r2SCAN+rVV10 gives Bi3AuPd (space group Pm, monoclinic) a bulk modulus B of 69 GPa.